Calculated properties

[EV93] Cs₃TaS₂Se₂ (Fmm2): mean electronic relative permittivity = 3.438, long-wavelength refractive index (mean over directions) = 1.854
[DFT-PBEsol] NaYAs₂O₇ (C2): formation energy = -2.02 eV per atom
[PET-OMat-S+D3(BJ) (machine-learned potential)] KZn2InSe4 (I222): lowest optical phonon at the zone centre (negative if imaginary) = -55.15 cm⁻¹
[DFT-PBEsol] Ga3Al2AsBi4 (Imm2): elastic Debye temperature = 201.4 K